hydrogenated amorphous Si network (H<sub>12</sub>Si<sub>108</sub>) in which 10% of the atoms are H, reaction Si-Si + HCl → Si-Cl + H-Si of one molecule with one Si-Si bond, at one representative 2.41 Å bond, attacked Si coordinated to 4 Si, leaving Si coordinated to 4 Si at 90°, 107° and 118° to that bond / r²SCAN+rVV10 (remark: this method missed its lab check on reaction energies; a learned potential made the glass; some cells of the glass have a lower form) / overall reaction energy from the free gas molecule and guest-free glass to the product (negative if downhill) -0.54 eV
a-Ga-Zn-O (cation ratio Ga:Zn = 1:2), O atom (bonded to 1 Ga and 3 Zn; 3.81 Å from the defect) at an O vacancy holding one H (charge +1; as H on metal; the missing O was bonded to 1 Ga and 3 Zn; nearest metals Zn at 1.7 Å, Zn at 2.3 Å, Zn at 2.5 Å, Zn at 2.6 Å and Ga at 3.3 Å) / HSE06 on r²SCAN geometries (remark: such values missed their lab check; a learned potential made the glass; includes a lasting rearrangement of the glass) / oxygen-17 quadrupolar coupling C_Q -2.51 MHz
amorphous phase of In-Ga-Zn-O with 5:1:3 cation stoichiometry, In atom (bonded to 6 O; 2.50 Å from the defect) at interstitial H (charge +1; as a hydroxyl; nearest metals Zn at 2.4 Å, Ga at 2.4 Å, In at 2.4 Å, In at 2.5 Å and Zn at 2.6 Å) / r2SCAN (remark: such values missed their lab check, which had only other elements; a learned potential made the glass) / ¹¹⁵In NMR quadrupolar coupling parameter C_Q 135 MHz / EFG asymmetry parameter η 0.55
reaction [CH3][N]1[SiH]2[N]([CH3])[C]12[CH3]* → cyclo[C(CH3)(NCH3)N(CH3)SiH]* on Ni(111) / harmonic transition-state theory on r²SCAN+rVV10//rev-vdW-DF2 (remark: the same calculation in rev-vdW-DF2 missed its lab check on barriers; it probably has a faster way to split; only an estimate, as no saddle converged) / log10 of the forward rate constant in s⁻¹ at 200 °C 2.3 / log10 of the forward rate constant in s⁻¹ at 300 °C 3.6 / log10 of the forward rate constant in s⁻¹ at 400 °C 4.5 / log10 k<sub>r</sub> (s⁻¹) for the reverse reaction at 300 °C 12.8 / log10 of the reaction probability per incident gas molecule at 300 °C 0.0
amorphous Hf2Si2O5N2, one triplet O2 molecule, at one cell's bottleneck, centred 1.77 Å from the nearest atom of the undisturbed glass, closest contact O to O 2.32 Å, at the transition state / r²SCAN+rVV10 (remark: a learned potential made the glass; bonds of the glass change; the search can miss sites where the gas takes an electron or reacts; for the intact gas, which may also react with the glass; what the saddle joins is unconfirmed; the top is approximate, as no saddle converged) / net Bader charge on the molecule -0.17 e / ratio of the molecule's spin magnetic moment to its gas-phase value 0.91 / bond length r of the molecule 1.231 Å / maximum displacement magnitude among the glass matrix atoms 0.66 Å / deformation energy of the glass 1.38 eV
diamond(111), with one H on each top C atom, after replacing 18.3 H per nm² by F, removal of one surface atom as CF4(g), 0.88 nm² cell / r²SCAN+rVV10 (remark: not checked against measurements; an upper bound; its electronic state is in doubt) / minimum removal energy over the sites sampled, any ligands coming from the surface 6.75 eV
tetragonal SrTiO3 (I4/mcm), La on Sr's site next to a vacancy of Ti, charge -3 / r2SCAN (remark: such values missed their lab check) / initial-state O 1s core-level binding energy shift relative to the pristine crystal for an atom 3.5 Å from the defect center -0.03 eV / initial-state O 1s core-level binding energy shift relative to the pristine crystal for an atom 3.6 Å from the defect center -0.10 eV / O 1s core-electron binding energy shift ΔCEBE referenced to defect-free bulk (initial-state model, mean of 2 atoms at a distance of 4.4 Å from the defect centre) 0.03 eV / initial-state O 1s core-level binding energy shift relative to the pristine crystal for an atom 4.5 Å from the defect center -0.01 eV
shorted parallel-plate capacitor made of (0001)-oriented WZ Al<sub>0.67</sub>Sc<sub>0.33</sub>N and (111)-oriented, titanium-terminated TiN electrodes, 8 cation planes thick, ordered alloy with zigzag chains of the rarer cation, rock-salt TiN strained to fit the film, single domain, with 1/3 F added for each outermost cation at its top interface, polarized toward the top interface, planes counted from the interface that the polarization points away from / r²SCAN+rVV10 (remark: not checked against measurements; the electrode is strained by up to 5.6%) / mean Bader charge per cation in cation plane 1 2.14 e / mean Bader charge per cation in cation plane 2 2.23 e / mean Bader charge per cation in cation plane 3 2.23 e / mean Bader charge per cation in cation plane 4 2.23 e / mean Bader charge per cation in cation plane 5 2.22 e / mean Bader charge per cation in cation plane 6 2.22 e
ordered Mg<sub>0.75</sub>Cd<sub>0.25</sub>Te (P-43m), gold at the magnesium position, ordered alloy / r²SCAN+rVV10 / nearest-neighbour Au–Te distance, charge state 0 2.74 Å / gold displacement from the lattice site in the 0 charge state 0.02 Å / nearest-neighbour Au–Te distance, charge state -1 2.76 Å / gold displacement from the lattice site in the -1 charge state 0.03 Å
a-Ga-Zn-O (cation ratio Ga:Zn = 1:5), O atom (bonded to 4 Zn; 2.56 Å from the defect) at an O vacancy holding two H (charge 0; as two H on metals; the missing O was bonded to 1 Ga and 3 Zn; nearest metals Ga at 1.6 Å, Zn at 2.1 Å, Zn at 2.2 Å, Zn at 3.0 Å and Zn at 3.5 Å) / LAK on r²SCAN geometries (remark: such values missed their lab check; a learned potential made the glass; includes a lasting rearrangement of the glass) / oxygen-17 quadrupolar coupling C_Q -2.07 MHz
a-In-Ga-O (cation ratio In:Ga = 1:2), O atom (bonded to 3 Ga at 1.88 to 1.93 Å), defect-free, melt-quenched sample 7 / LAK on r²SCAN geometries (remark: such values missed their lab check; a learned potential made the glass) / oxygen-17 quadrupolar coupling C_Q 6.07 MHz
amorphous ZnSnO3, reaction Sn-O + H2 → Sn-H + H-O of one molecule with one Sn-O bond, at one 2 Å bond picked as typical, with the attacked Sn bonded to 5 O, and the leaving O to 2 Sn and 1 Zn at angles of 126° and 132° to the bond / r²SCAN on r²SCAN+rVV10 geometries (remark: not checked against measurements; a learned potential made the glass; the search is unsure in glasses with a metal) / ΔE(free molecule + empty glass → pre-reaction complex) 0.49 eV
zinc-blende indium phosphide (F-43m), rhenium at the indium position, energetically preferred configuration in each charge state / HSE06 / change in defect formation energy at -1.5% volumetric strain under hydrostatic deformation, charge state +2, Fermi level at the VBM -44 meV / change in defect formation energy at +1.5% volumetric strain under hydrostatic deformation, charge state +2, Fermi level at the VBM 41 meV / ΔE<sub>form</sub> (-2% biaxial strain, (001) plane, q = +2, E<sub>F</sub> at VBM) 82 meV / ΔE<sub>form</sub> (+2% biaxial strain, (001) plane, q = +2, E<sub>F</sub> at VBM) 295 meV / ΔE<sub>f</sub> (q = +2, E<sub>F</sub> = E<sub>VBM</sub>) at -1% strain under uniaxial stress along [110] 88 meV / ΔE<sub>f</sub> (q = +2, E<sub>F</sub> = E<sub>VBM</sub>) at +1% strain under uniaxial stress along [110] 76 meV
diamond cubic Si (Fd-3m), Se on Si's site next to interstitial F, charge 0, spin 1/2, about Cs symmetry, nucleus: Si with 1 F at 1.62 Å and 3 Si at 2.32 to 2.33 Å, 4.44 Å from the atom with the most spin / r²SCAN on HSE06 geometries (remark: probably depends on the cell's size; sensitive to the k-mesh) / atomic spin population (Voronoi partitioning) 0.018 electrons
W substituting for Zn, with H added, near the a-Al<sub>2</sub>O<sub>3</sub>/a-InGaZn<sub>4</sub>O<sub>7</sub> interface, at a depth of 0.0 Å in amorphous Al<sub>2</sub>O<sub>3</sub> from interface 1 / HSE06 (remark: one site in one model; includes a wider rearrangement of the stack; not checked against measurements) / hydrogen binding energy (positive when bound, relative to the free atom) for a charge-conserving reaction at q = +2 2.27 eV
In vacancy in the interfacial region of pseudomorphic In<sub>0.5</sub>Ga<sub>0.5</sub>As on InP(001), 8.1 Å deep in In<sub>0.5</sub>Ga<sub>0.5</sub>As, measured from interface 1, 4-fold coordinated by As / r2SCAN (remark: one site in one model; one charge is only metastable; the defect moves or rebonds away from this site; not converged with the cell's size; the same calculation in HSE06 missed its lab check) / (+3/+1) charge transition level above the VBM of In<sub>0.5</sub>Ga<sub>0.5</sub>As -0.19 eV / (+2/+1) charge transition level above the VBM of In<sub>0.5</sub>Ga<sub>0.5</sub>As -0.39 eV / (+1/0) charge transition level above the VBM of In<sub>0.5</sub>Ga<sub>0.5</sub>As 0.51 eV / (+1/-2) charge transition level above the VBM of In<sub>0.5</sub>Ga<sub>0.5</sub>As 0.21 eV
surface reaction Si<sub>3</sub>H<sub>8</sub>* → SiH<sub>3</sub>SiH<sub>2</sub>SiH<sub>2</sub>* + H* on silicon-terminated NiSi<sub>2</sub>(111) precovered with 7.8 CO/nm², simulation cell of 1.15 nm² in the surface plane / r²SCAN+rVV10//rev-vdW-DF2 (remark: the same calculation in rev-vdW-DF2 missed its lab check on clean surfaces' barriers; the layer has a lower arrangement that the search missed; the surface itself rearranges; counts from the reactant's rearranged layer; the top may be too high, as its layer is in a higher form than the reactant's; the layer is metastable; any barrier to entering the layer is left out) / E<sub>TS</sub> relative to the gas-phase reactant 0.16 eV
a-Ga-Zn-O (cation ratio Ga:Zn = 2:1), O atom (bonded to 1 Ga and 2 Zn; 2.79 Å from the defect) at interstitial H (charge -1; as a hydroxyl; nearest metals Zn at 2.3 Å, Ga at 2.5 Å, Ga at 3.1 Å, Zn at 3.4 Å and Ga at 3.4 Å) / r2SCAN (remark: not checked against measurements; a learned potential made the glass; metals trap two of the electrons; without the cell's charged background, about 0.2 eV higher per unit of positive charge; with the core hole its sign may differ) / O 1s BE shift (initial state only) vs. mean O BE of the defect-free film -0.36 eV / ΔE<sub>B</sub>(O 1s, initial state) with respect to the same site in the defect-free cell -0.19 eV
a single Au adatom on Mo(110) under 3% of biaxial compression / RPBE (remark: the same calculation in r2SCAN+rVV10 missed its lab check on metal adatoms) / adatom adsorption energy E<sub>ads</sub> (gas-phase atom as zero, negative if bound) -3.124 eV
OH-terminated α-cristobalite SiO<sub>2</sub>(101), 4.9 single SiOH/nm², reaction O-H* + SbCl3 → O-SbCl2* + HCl (first ligand exchange), 1.63 nm² slab cell / transition-state theory on r²SCAN+rVV10 (remark: this method missed its lab check on barriers; the products lie above the transition state) / common logarithm of the barrier-crossing frequency per free site, in s⁻¹, from the gas at 1 Torr and 100 °C 0.8 / common logarithm of the barrier-crossing frequency per free site, in s⁻¹, from the gas at 1 Torr and 200 °C 0.7 / common logarithm of the barrier-crossing frequency per free site, in s⁻¹, from the gas at 1 Torr and 300 °C 0.6 / common logarithm of the barrier-crossing frequency per free site, in s⁻¹, from the gas at 1 Torr and 400 °C 0.6 / lg(k/s⁻¹), adsorbed state → TS, at 100 °C 4.2 / lg(k/s⁻¹), adsorbed state → TS, at 200 °C 5.8
gas-phase silyl group transfer between IrCl₃ and SiH₂Cl₂ producing Ir(SiHCl₂)Cl₂ and HCl / PW6B95-D3(BJ)//ωB97X-D3(BJ) (remark: not checked against measurements; strong spin-orbit coupling is left out) / TS enthalpy at 298 K vs. separated reactants (triplet path, step 2 of 2) -50.9 kJ/mol
orthorhombic strontium bismuth tantalate (Cmc2<sub>1</sub>), interstitial argon, chemical potentials referenced to the elemental phases / r²SCAN with HSE06 band edges (remark: a lower state may be missing; not checked against measurements) / defect formation enthalpy with the Fermi energy at midgap 4.03 eV / stable charge state q at midgap E<sub>F</sub> 0.00 e
amorphous phase of In-Ga-Zn-O with 1:1:2 cation stoichiometry, Ga atom (bonded to 4 O; 3.41 Å from the defect) at an O vacancy holding one H (charge +1; as H on metal; the missing O was bonded to 1 In and 2 Zn; nearest metals Zn at 1.9 Å, Zn at 1.9 Å, In at 2.8 Å, Ga at 3.2 Å and Ga at 3.4 Å) / r2SCAN (remark: such values missed their lab check; a learned potential made the glass) / ⁷¹Ga quadrupolar coupling constant C_Q -8.9 MHz / EFG asymmetry parameter η 0.44
cubic indium(III) oxide, cadmium at the indium position, In site, CN = 6 (O), d<sub>avg</sub> = 2.19 Å, M = 2 μB (q = +1), 1 μB (q = 0) / HSE06 (remark: the same atoms are lower as another defect; the host itself traps this carrier about as well) / (+1/0) CTL above the VBM 0.42 eV / (+1/0) CTL below the CBM 2.19 eV